DFT results

| Crystal | Symmetry | System | Theory | Separation of the zinc–oxygen neighbours most extended by the load when sheared to 17.5% strain [Å] | Separation of the zinc–oxygen neighbours most extended by the load when sheared to 21% strain [Å] | Separation of the zinc–oxygen neighbours most extended by the load when sheared to 24.5% strain [Å] | Separation of the zinc–oxygen neighbours most extended by the load when sheared to 28% strain [Å] | Separation of the zinc–oxygen neighbours most extended by the load when sheared to 31.5% strain [Å] | Separation of the zinc–oxygen neighbours most extended by the load when sheared to 35% strain [Å] |
|---|---|---|---|---|---|---|---|---|---|
| ZnO | No. 186 | wurtzite structure, under a constant hydrostatic pressure of 4 GPa, in shear on (0001) along [1-100], other stresses relaxed, stress and strain counted from the hydrostatic state | DFT-r2SCAN | 1.974 | 1.980 | 1.990 | 2.003 | 2.023 | 2.051 |